| Compound | Symmetry | System | Theory | Conduction band minimum below the vacuum level [eV] |
|---|---|---|---|---|
| orthorhombic HgTlAsS3 | Cmce, No. 64 | (1 1 1) surface plane, S-terminated, with TlS beneath, from the bulk band edges | r2SCAN+rVV10 | 4.00 |
| monoclinic C12H8N2O6U | Cc, No. 9 | (0 1 0) surface plane, terminated by half a layer of O, with H (out of C2OH), half a layer of C, H, C2O (out of C2OH), half a layer of O and C beneath, from the bulk band edges | r2SCAN+rVV10 | 4.93 |
| rhombohedral Ba3InB3O9 | R-3, No. 148 | (10-11) surface plane, terminated by half a layer of InO2, with 2 O beneath, from the bulk band edges | r2SCAN | 1.87 |
| rhombohedral Y2Cs3Br9 | R-3c, No. 167 | (10-11) surface plane, terminated by Br (out of CsBr2), with Br, CsBr (out of CsBr2) and Y beneath, from the bulk band edges | r2SCAN+rVV10 | 2.88 |
| trigonal BiB2O4F | P3_2, No. 145 | (2-1-11) surface plane, O-terminated, with O and O beneath, from the bulk band edges | r2SCAN | 2.39 |
| tetragonal GaCd2CuSe4 | I-42m, No. 121 | (1 0 1) surface plane, terminated by half a layer of Cu, with Se beneath, from the bulk band edges | HSE06 | 4.48 |
| orthorhombic zinc diselenite | Pbcn, No. 60 | (0 1 0) surface plane, ZnO3-terminated, with 2 Se beneath, from the bulk band edges | HSE06 | 3.45 |
| rhombohedral chromium tribromide | - | (10-17) surface plane, Br-terminated, with Br, Br, Cr, Br and Cr beneath, from the bulk band edges | r2SCAN+U+rVV10 | 5.26 |